Computed values

| Compound | Space group | System | Theory | Result |
|---|---|---|---|---|
| orthorhombic Ba₂Pb | Pnma | (001) facet, slab thickness = 10.6 Å | r2SCAN+rVV10 | E_surf 0.73 J/m^2 |
| SnGe5 | P1 | - | DFT-HSE06 | calculated energy separation between the highest filled and lowest empty states 0.152 eV |